Simulation summary

RPBE predicts that a Ga dangling bond (backed by two As and one O) near the interface of Al2O3 on cation-terminated In0.5Ga0.5As(001) (0.5 Å into the In0.5Ga0.5As from interface 2, the lower cation-terminated (001) face of In0.5Ga0.5As against Al2O3, total charge 0, reaction: Ga• + H2S → Ga-SH + H) (remark: one path at one site in one model; the released atom ends up bonded, not free; the end is hardly a minimum; not checked against measurements) has an E$_{FS}$ relative to neutral DB + H$_2$S(g) of 1.73 eV.